DFT results

compound	case	functional	remark	result
bond scission in SiH2I2* yielding SiH2I* + I* on hexagonal MoSi2(10-11) terminated by Si atoms	-	RPBE//rev-vdW-DF2	the surface itself rearranges; the reactant is unbound in this method, so this means little	activation energy from the adsorbed reactant 0.63 eV
C–H bond cleavage in chemisorbed CH, leaving C and H adatoms on Ru(0001)	-	RPBE//rev-vdW-DF2	-	activation energy from the adsorbed reactant 0.90 eV
reaction Ni(iPr-amd)2* → Ni(CH3CH(CH2)NC(CH3)NCH(CH3)CH3)(iPr-amd)* + H* on Al/Ni-terminated NiAl(110) precovered with 2.4 CH3 per nm²	1.64 nm² cell, iPr-amd: N,N'-diisopropylacetamidinate	optB88-vdW//rev-vdW-DF2	the same calculation in rev-vdW-DF2 missed its lab check on clean surfaces' barriers	activation energy from the adsorbed reactant 1.29 eV
dissociation of adsorbed CH3C into adsorbed CH2C and an adsorbed H atom on Si-terminated PtSi(011) (axes b < a < c)	-	RPBE//rev-vdW-DF2	the surface itself rearranges	activation energy from the adsorbed reactant 0.93 eV
elementary step SiF3I* + * → SiF3* + I* on Mo3Si(110) with Si termination	-	RPBE//rev-vdW-DF2	the reactant is unbound in this method, so this means little	activation energy from the adsorbed reactant 0.27 eV
the reaction Rh(C2H4)2(Cp)* → Rh(C2H4)2* + (Cp)* on Rh(111) precovered with 12.7 H per nm²	1.57 nm² cell	rev-vdW-DF2	this method missed its lab check on clean surfaces' barriers; DFT didn't follow the whole path; the saddle is mainly another motion than the bond's breaking	activation energy from the adsorbed reactant 0.48 eV
elementary step CCHCHCCC* → CCHCHC* + C2* on IrAl(110) with mixed Al/Ir termination	-	RPBE//rev-vdW-DF2	-	activation energy from the adsorbed reactant 1.77 eV
SiI2OC(CH3)(CHC(CH3)(O))* → SiIOC(CH3)(CHC(CH3)(O))* + I* on the Si-terminated IrSi(011) surface (b < a < c)	-	r2SCAN+rVV10//rev-vdW-DF2	the same calculation in rev-vdW-DF2 missed its lab check	activation energy from the adsorbed reactant 0.21 eV
the reaction Ir(EtCp)(chd)* → Ir(cyclo[C(CHCH3)CHCHCHCH])(chd)* + H* on Ir(111) precovered with 7.4 O per nm²	1.61 nm² cell, chd: 1,3-cyclohexadiene	r2SCAN+rVV10//rev-vdW-DF2	the same calculation in rev-vdW-DF2 missed its lab check on clean surfaces' barriers; includes a transfer of charge that depends on the cell, and is probably overstated; an adsorbed state may be short-lived; the barrier may be too high, as the path starts above the reactants' lowest state	activation energy from the adsorbed reactant 0.86 eV
the reaction SiF3I* → SiF2I* + F* on Si-terminated C49-TiSi2(021) (axes a < c < b)	-	r2SCAN+rVV10//rev-vdW-DF2	the same calculation in rev-vdW-DF2 missed its lab check; the path may rise further; only an estimate, as no saddle converged	activation energy from the adsorbed reactant 0.32 eV; transition-state level on the energy profile, with the gas-phase reactant as zero -0.01 eV
the reaction Al(CH3)2Cl2* → Al(CH3)2Cl* + Cl* on Al-terminated RuAl(100)	-	r2SCAN+rVV10//rev-vdW-DF2	the same calculation in rev-vdW-DF2 missed its lab check	activation energy from the adsorbed reactant 0.14 eV
loss of one I atom from adsorbed CH3I to the Al/Rh-terminated RhAl(110) surface, leaving CH3* and I*	-	RPBE//rev-vdW-DF2	-	activation energy from the adsorbed reactant 0.80 eV; transition-state level on the energy profile, with the gas-phase reactant as zero 0.52 eV
the reaction MoOCl3* → MoOCl2* + Cl* on Mo/N-terminated β-Mo2N(001)	-	rev-vdW-DF2	this method missed its lab check; it probably has a faster way to split	activation energy from the adsorbed reactant 0.41 eV; transition-state level on the energy profile, with the gas-phase reactant as zero -5.27 eV
MoO2(CH3)Br* → MoO2Br* + CH3* on Mo(321)	-	RPBE//rev-vdW-DF2	further bonds break past the saddle	activation energy from the adsorbed reactant 0.36 eV
the reaction BHCl2* → BCl2* + H* on Co(0001)	-	r2SCAN+rVV10//rev-vdW-DF2	the same calculation in rev-vdW-DF2 missed its lab check	activation energy from the adsorbed reactant 0.33 eV; transition-state level on the energy profile, with the gas-phase reactant as zero -1.56 eV
Ni(CO)4* dissociation to Ni(CO)3* + CO* on NiSi2(111)-Si	-	RPBE//rev-vdW-DF2	the reactant is unbound in this method, so this means little	activation energy from the adsorbed reactant 0.98 eV